GGA-PBEsol run on monoclinic Li2CO3 (P2_1/m) finished: mean distance from Li to its 3 nearest neighbours = 1.930 Å